Within PBE+D3(BJ), VPBr in P-6m2 (on the lattice of TaPBr) is found to have a DOS within ~0.2 eV of EF of 0.944 states/eV per atom. Within r²SCAN, BeIn₂P₂S in P6̄m2 is found to have a density of 4.047 g cm⁻³, a mean nearest-neighbour distance of 2.339 Å, a unit cell dimension a of 4.029 Å, a unit-cell parameter c of 9.712 Å and a mean In-site bond distance (CN = 6) of 2.748 Å. Experimentally, CoCl2 (rhombohedral, R-3m) has an ordered moment of 3.1 μB (for Co, neutron diffraction). CoCl2 in C2/m was studied in r²SCAN (remark: not the ground state), where its highest spin magnetic moment among all atomic sites equals 2.610 μB. Within PBEsol, CoPdSi2 in P21 (+1.5% uniaxial strain along [010]) is found to have a unit cell dimension a of 4.569 Å, a lattice parameter b of 4.681 Å, a unit-cell parameter c of 4.575 Å, a density of 7.523 g cm⁻³, a mean nearest-neighbour distance of 2.379 Å and a minimum distance from Si to its nearest neighbors of 2.351 Å. Within PBEsol, MnP-type platinum silicide is found to have a longest Pt–neighbour distance in the first coordination sphere of 2.899 Å. Within EAM (force field), Co₂PdNi₄ intermetallic in R3̄m is found to have an elastic modulus C44 of 60.74 GPa, a Poisson's ratio νH in the Hill approximation of 0.326, a longitudinal wave speed cL in a polycrystal of 5.333 km/s, a S-wave velocity of the polycrystalline material of 2.708 km/s and an elastic-constant Debye temperature TD of 398.4 K. InGa₃TeSe₃ in P3m1 was studied in PBEsol+D3(BJ) (remark: doubtful: it includes the strain energy of another functional's geometry), where its E_form equals -0.4 eV atom⁻¹. VWCO in P3m1 was studied in PET-OMAD-S (machine-learned potential), where its volume equals 11 Å³/atom. Within LAK, HgS (mercury sulfide) in P6₃mc (+2.25% [112̄0]/[11̄00] shear strain) is found to have a strain-induced change in total energy of 0.452 meV/atom and a shear component of the stress tensor of 0.289 GPa. Experimentally, BaSnO3 (cubic perovskite, Pm-3m) has a highest zone-centre phonon of 723 cm⁻¹ (single crystal, LO3 mode, flux-grown, far-IR spectroscopy). cubic barium stannate (+1.2% (110) biaxial strain) was studied in PBE (remark: without LO-TO splitting), where its highest optical phonon frequency at Γ equals 559 cm^-1. Within EAM (force field), Fe₂Ni₅ intermetallic in R3̄m is found to have a volume of 11 Å³/atom. the scandium aluminum arsenide Sc₂AlAs₃ in Immm was studied in PET-OMat-S (machine-learned potential), where its volume equals 20 Å³/atom.